DFT results

With B3LYP-D4/C-PCM with 12 explicit outer waters, we obtain for [Mn(OH)$_2$(H$_2$O)$_4$](aq) (high-spin octahedral, S = 5/2) a mean Mn–OH bond distance of 2.125 Å, an average Mn–OH₂ bond length of 2.298 Å, an average number of solute–outer water hydrogen bonds with the solute as donor of 8.5 and a mean H-bond count with outer waters (solute as acceptor) of 5.5.